Crystal; Case; Theory; Remark; Result
isolated system of one neutral cobalt atom and one neutral rhodium atom; state: lowest found, energy reference: free atoms; scalar-relativistic MP2; "not checked against measurements; less sure, as one determinant describes the pair poorly"; "pair interaction energy at an interatomic distance of 1.8 Å -1.285 eV; pair interaction energy at an interatomic distance of 2 Å -1.586 eV"
an isolated pair of neutral Cl atoms; lowest electronic state found, relative to the separate atoms; scalar-relativistic MP2; not checked against measurements; "pair interaction energy at an interatomic distance of 0.8 Å 188.6 eV; pair interaction energy at an interatomic distance of 0.9 Å 122.9 eV; pair interaction energy at an interatomic distance of 1 Å 76.85 eV; pair interaction energy at an interatomic distance of 1.1 Å 46.67 eV; pair interaction energy at an interatomic distance of 1.2 Å 27.48 eV; pair interaction energy at an interatomic distance of 1.3 Å 15.41 eV"
isolated system of one neutral technetium atom and one neutral tantalum atom; state: lowest found, energy reference: free atoms; scalar-relativistic Hartree-Fock; not checked against measurements; "pair interaction energy at an interatomic distance of 0.35 Å 10480.6 eV; pair interaction energy at an interatomic distance of 0.4 Å 7172.6 eV; pair interaction energy at an interatomic distance of 0.45 Å 5009.9 eV; pair interaction energy at an interatomic distance of 0.5 Å 3515.9 eV; pair interaction energy at an interatomic distance of 0.6 Å 1855.9 eV; pair interaction energy at an interatomic distance of 0.7 Å 1055.4 eV"
isolated system of one neutral silver atom and one neutral cadmium atom; state: lowest found, energy reference: free atoms; scalar-relativistic CCSD(T); not checked against measurements; "pair interaction energy at an interatomic distance of 1.6 Å 19.80 eV; pair interaction energy at an interatomic distance of 1.8 Å 7.850 eV; pair interaction energy at an interatomic distance of 2 Å 2.799 eV; pair interaction energy at an interatomic distance of 2.2 Å 0.715 eV; pair interaction energy at an interatomic distance of 2.4 Å -0.083 eV; pair interaction energy at an interatomic distance of 2.6 Å -0.330 eV"
isolated system of one neutral niobium atom and one neutral thallium atom; state: lowest found, energy reference: free atoms; scalar-relativistic LDA; "not checked against measurements; lacks spin-orbit coupling, which matters here"; "pair interaction energy at an interatomic distance of 1.1 Å 178.3 eV; pair interaction energy at an interatomic distance of 1.2 Å 117.1 eV; pair interaction energy at an interatomic distance of 1.3 Å 78.01 eV; pair interaction energy at an interatomic distance of 1.4 Å 51.94 eV; pair interaction energy at an interatomic distance of 1.5 Å 34.46 eV; pair interaction energy at an interatomic distance of 1.6 Å 22.63 eV"
isolated system of one neutral cadmium atom and one neutral iridium atom; state: lowest found, energy reference: free atoms; scalar-relativistic r2SCAN; not checked against measurements; "pair interaction energy at an interatomic distance of 0.9 Å 449.7 eV; pair interaction energy at an interatomic distance of 1 Å 281.7 eV"
isolated system of one neutral sodium atom and one neutral platinum atom; state: lowest found, energy reference: free atoms; scalar-relativistic LDA; "not checked against measurements; lacks spin-orbit coupling, which matters here"; "pair interaction energy at an interatomic distance of 0.9 Å 154.4 eV; pair interaction energy at an interatomic distance of 1 Å 96.26 eV; pair interaction energy at an interatomic distance of 1.1 Å 60.14 eV; pair interaction energy at an interatomic distance of 1.2 Å 37.43 eV; pair interaction energy at an interatomic distance of 1.3 Å 22.94 eV; pair interaction energy at an interatomic distance of 1.4 Å 13.82 eV"
isolated system of one neutral arsenic atom and one neutral tellurium atom; state: lowest found, energy reference: free atoms; scalar-relativistic MP2; not checked against measurements; "pair interaction energy at an interatomic distance of 1.4 Å 35.40 eV; pair interaction energy at an interatomic distance of 1.5 Å 22.47 eV; pair interaction energy at an interatomic distance of 1.6 Å 13.56 eV; pair interaction energy at an interatomic distance of 1.8 Å 3.369 eV; pair interaction energy at an interatomic distance of 2 Å -1.002 eV; pair interaction energy at an interatomic distance of 2.2 Å -2.511 eV"